DFT results

Compound & Symmetry & Functional & Result & experiment \\
\hline
CsPb7 & R-3m & r²SCAN & formation energy -0.1 eV atom⁻¹ & - \\
Na$_{2}$Ba$_{2}$O & Ibam & HSE & net magnetic moment μ 0.0 μB per atom & - \\
BaHfCl6 & R-3 & HSE & theoretical band gap 5.5 eV & - \\
LaTeBr & Pnma & a learned potential, quasi-harmonic to first order, on a structure that the potential relaxed and DFT didn't & orientationally averaged coefficient of linear thermal expansion α at room temperature from a machine-learned interatomic potential 13.7 ppm/°C; average linear CTE (300–1000 K, MLIP) 14.0 ppm/°C; average Grüneisen parameter at room temperature from a machine-learning potential 1.84; MLIP-predicted isochoric thermal pressure coefficient at room temperature 2.51 MPa/K; a-axis CTE at room temperature (MLIP) 15.5 ppm/°C; coefficient of thermal expansion in the b direction at room temperature calculated with a machine learning interatomic potential 11.1 ppm/°C & - \\
NaMgNbO$_{4}$ & P3 & r²SCAN & energy above the convex hull of competing phases 49 meV per atom & - \\
Hf3P & I-4 & r²SCAN & formation energy -0.8 eV atom⁻¹ & - \\
Y$_{2}$TiAl$_{3}$ & R$\bar{3}$m & GGA-PBEsol & theoretical band gap 0.0 eV & - \\
Zr$_{3}$N$_{4}$ & R$\bar{3}$m & evGW0 from r2SCAN & E$_{g}$^dir (evGW₀) 2.09 eV & Zr3N4 (cubic (c-Zr3N4), I-43d): band gap = 1.6 eV \\
PbGeP$_{2}$Se$_{6}$ & P2$_{1}$ & r²SCAN & theoretical E$_{g}$ (direct) 2.00 eV & - \\
MgNiO$_{3}$ & R$\bar{3}$ & r²SCAN & theoretical band gap 1.6 eV & - \\
rhombohedral AsBrCa$_2$ & No. 166 & HSE06+D3 & theoretical E$_{g}$ (direct) 2.33 eV; crystal density 3.64 g/cc; energy above the convex hull of competing phases 15 meV per atom & - \\
Na2O2 & P42/mnm & r2SCAN+rVV10 & crystal density 2.07 g/cc; cohesion energy 3.13 eV atom⁻¹ & Na2O2 (hexagonal, P-62m): density = 2.6 g/cm³ \\
Pt$_{4}$CuGaGe & P4/mmm & a learned potential, harmonic, on a structure that the potential relaxed and DFT didn't & lowest zone-center optical phonon frequency (MLIP, imaginary shown as negative) 71 cm^-1; ML-potential frequency of the top Gamma-point phonon excluding the LO shift 256 cm^-1; minimum phonon frequency over cell-doubling q-points with a machine-learned interatomic potential (negative values denote imaginary frequencies) 39 cm^-1; largest imaginary phonon frequency from a machine-learning potential (given as negative, 0 if none) 0 cm^-1; highest phonon frequency from a machine-learned interatomic potential 269 cm^-1; average vibrational frequency calculated with a machine-learned force field 145 cm^-1 & - \\
InSbSi$_{2}$Te$_{6}$ & R3 & r2SCAN+rVV10 & formation energy -0.2 eV atom⁻¹ & - \\
Hf$_{3}$GeO$_{8}$ & P2/c & DD-r2SCANH with spin-orbit coupling & theoretical band gap 6.9 eV & - \\
KOsAs & P4/nmm & r2SCAN+rVV10 & average volume per atom 29 A^3/atom & - \\
V$_{2}$ReTc & Fm$\bar{3}$m & r²SCAN & line resistivity at 8 nm linewidth and 300 K (square cross-section, r2SCAN) 23.6 μΩ cm & - \\
YInGe2O7 & C2 & r²SCAN & CBM effective mass 0.37 m_0 & - \\
CsCd$_{4}$As$_{3}$ & P4/mmm & r²SCAN & crystal density 5.96 g/cc; energy above the convex hull of competing phases -14 meV per atom; cohesion energy 2.06 eV atom⁻¹ & - \\
Tc$_{5}$Si$_{3}$ & Pbam & r²SCAN & average volume per atom 13 A^3/atom & - \\
ordered Cs$_{2}$GeI$_{0.5}$Cl$_{3.5}$ & Cm & r2SCAN+rVV10 & crystal density 3.45 g/cc; cohesion energy 3.25 eV atom⁻¹ & - \\
CsBaSn$_{4}$ & F$\bar{4}$3m & r²SCAN & theoretical band gap 0.0 eV & - \\
Li$_{2}$MgGe & Fm$\bar{3}$m & r²SCAN & optical transmission window width above the lowest-energy plasmon 0.71 eV; spectral width of the hyperbolic region 0.00 eV; C* (CIE L*C*h) 14; CIE L* 77; CIELAB red–green component 0.00; b* value -14 & - \\
Li2MgIrGe & R3m & r²SCAN & average volume per atom 15 A^3/atom & - \\